With r2SCAN with HSE06 band edges, we obtain for a lead-on-bismuth substitution in Bi₂Ge₃O₉ [P6₃/m, no. 176] (growth conditions giving the lowest defect formation energy) a midgap formation energy of 0.31 eV.
With r2SCAN meta-GGA, we obtain for the 197Au Mössbauer spectrum of AuCrSe2 [R-3m] a Mössbauer quadrupole splitting of gold of -4.41 mm/s, an electric field gradient (EFG) Vzz at gold nuclei of -41.6 ×10²¹ V/m² and a gold electric field gradient (EFG) asymmetry parameter of 0.00.
With r2SCAN meta-GGA, we obtain for Bi₂CdO₆Pb [R3, no. 146] a square root of the c-axis mean-square displacement (MSD) of Pb at 298 K of 0.089 Å, an rms thermal displacement of Pb atoms normal to the c axis at 298 K of 0.082 Å, a square root of the c-axis mean-square displacement (MSD) of Bi at 298 K of 0.094 Å, an rms thermal displacement of Bi atoms normal to the c axis at 298 K of 0.098 Å, a square root of the c-axis mean-square displacement (MSD) of Cd at 298 K of 0.100 Å and an rms thermal displacement of Cd atoms normal to the c axis at 298 K of 0.093 Å.
With r2SCAN meta-GGA, we obtain for recoil-free γ-ray resonance absorption by iridium-193 in AsCaIr [I4₁md, no. 109] a Mössbauer quadrupole splitting of iridium of -3.48 mm/s, an electric field gradient (EFG) Vzz at iridium nuclei of -20.4 ×10²¹ V/m² and an iridium electric field gradient (EFG) asymmetry parameter of 0.82.